Calculated properties

## amorphous InGaZnO4 of low density (5.24 g/cm³), O atom (bonded to 1 Ga and 3 Zn; 3.03 Å from the defect) at an O vacancy (charge 0; the missing O was bonded to 1 In, 1 Ga and 1 Zn; nearest metals Ga at 1.5 Å, Zn at 1.7 Å, In at 2.3 Å, Zn at 3.0 Å and Zn at 3.2 Å)
LAK on r2SCAN geometries results
remark: such values missed their lab check; a learned potential made the glass; the structure isn't a minimum in HSE06
¹⁷O QCC (C_Q): 2.73 MHz

## amorphous phase of In-Ga-Zn-O with 2:1:1 cation stoichiometry, O atom (bonded to 2 In and 2 Ga; 2.57 Å from the defect) at an O vacancy holding one H (charge +1; as H on metal; the missing O was bonded to 2 Ga and 1 Zn; nearest metals Ga at 1.9 Å, Zn at 1.9 Å, Ga at 2.4 Å, Ga at 2.4 Å and Ga at 3.4 Å)
LAK on r2SCAN geometries results
remark: such values missed their lab check; a learned potential made the glass
¹⁷O QCC (C_Q): 1.64 MHz

## amorphous phase of In-Ga-Zn-O with 1:1:2 cation stoichiometry, O atom (bonded to 2 In, 1 Ga and 1 Zn; 2.81 Å from the defect) at an O vacancy holding one H (charge -1; as H on metal; the missing O was bonded to 1 Ga and 2 Zn; nearest metals Zn at 1.6 Å, Zn at 1.9 Å, Ga at 2.0 Å, Zn at 2.9 Å and Ga at 3.3 Å)
r²SCAN results
remark: such values missed their lab check; a learned potential made the glass; it may ionize in a larger cell; metals trap two of the electrons, and in HSE06 such forms are almost never as stable as charge +1
¹⁷O QCC (C_Q): 3.92 MHz
asymmetry parameter η of the electric field gradient tensor: 0.37

## amorphous phase of In-Ga-Zn-O with 2:2:1 cation stoichiometry, O atom (bonded to 2 Ga and 1 Zn at 1.87 to 1.95 Å), quenched structure 7, no defects
HSE06 on r2SCAN geometries results
remark: such values missed their lab check; a learned potential made the glass
¹⁷O QCC (C_Q): 3.86 MHz

## amorphous phase of In-Ga-Zn-O with 5:1:6 cation stoichiometry, O atom (bonded to 2 In and 1 Zn at 1.93 to 2.25 Å), quenched structure 4, no defects
LAK on r2SCAN geometries results
remark: such values missed their lab check; a learned potential made the glass; the sign means little, as η is near 1
¹⁷O QCC (C_Q): 3.76 MHz

## amorphous In-Ga-Zn oxide (In:Ga:Zn = 2:1:2), O atom (bonded to 1 In, 1 Ga and 1 Zn; 3.52 Å from the defect) at an O vacancy holding two H (charge +2; as one H on metal and a hydroxyl; the missing O was bonded to 2 In and 2 Zn; nearest metals In at 2.2 Å, In at 2.6 Å, Zn at 2.7 Å, Zn at 3.0 Å and In at 3.8 Å)
LAK on r2SCAN geometries results
remark: such values missed their lab check; a learned potential made the glass; the structure isn't a minimum in HSE06
¹⁷O QCC (C_Q): 3.86 MHz

## amorphous phase of In-Ga-Zn-O with 2:1:3 cation stoichiometry, O atom (bonded to 2 In and 2 Zn; 2.95 Å from the defect) at an O vacancy holding two H (charge +2; as one H on metal and a hydroxyl; the missing O was bonded to 1 In and 3 Zn; nearest metals Zn at 1.7 Å, Zn at 2.2 Å, Zn at 2.2 Å, In at 2.5 Å and Zn at 3.0 Å)
r²SCAN results
remark: such values missed their lab check; a learned potential made the glass
¹⁷O QCC (C_Q): 5.20 MHz
asymmetry parameter η of the electric field gradient tensor: 0.26

## a-InZnO (In:Zn = 1:3), O atom (bonded to 1 In and 3 Zn at 1.94 to 2.20 Å), quenched structure 2, no defects
r²SCAN results
remark: such values missed their lab check; a learned potential made the glass
¹⁷O QCC (C_Q): 1.59 MHz
asymmetry parameter η of the electric field gradient tensor: 0.79

## amorphous In-Ga-Zn oxide (In:Ga:Zn = 3:1:2), O atom (bonded to 1 In, 1 Ga and 1 Zn at 1.82 to 2.08 Å), defect-free, quenched sample 3
HSE06 on r2SCAN geometries results
remark: such values missed their lab check; a learned potential made the glass
¹⁷O QCC (C_Q): 5.11 MHz

## amorphous phase of In-Ga-Zn-O with 1:1:4 cation stoichiometry, O atom (bonded to 1 In and 3 Zn; 3.92 Å from the defect) at an O vacancy holding two H (charge +2; as one H on metal and a hydroxyl; the missing O was bonded to 4 Zn; nearest metals Zn at 2.0 Å, Zn at 2.3 Å, Zn at 2.3 Å, Zn at 2.3 Å and Zn at 3.5 Å)
HSE06 on r2SCAN geometries results
remark: such values missed their lab check; a learned potential made the glass; the sign means little, as η is near 1
¹⁷O QCC (C_Q): -3.53 MHz